DFT results

Hf2Si3As (001) (Amm2)
functional: DFT-r2SCAN
E_surf: 0.6 J/m²

Zr3Ti2Si3 (100) (Pnma)
functional: DFT-r2SCAN
E_surf: 2.0 J/m²

Ti2Ni3Sb3 (100) (Imm2), without spin polarization
functional: DFT-r2SCAN
E_surf: 1.4 J/m²

Sr3SnO (10-10) (P6_3/mmc)
functional: DFT-r2SCAN
E_surf: 0.8 J/m²